{"formula": "near-interface oxygen vacancy in a-Al2O3/a-SiO2", "case": "distance to interface 2 = 3.0 Å, in a-SiO2, Si coordination number 2", "xc": "HISS", "remark": "one site in one model; a metastable level in HSE06; the same calculation in HSE06 missed its lab check", "thermodynamic transition level ε(+1/0) relative to the valence band maximum of amorphous Al2O3 [eV]": 2.98}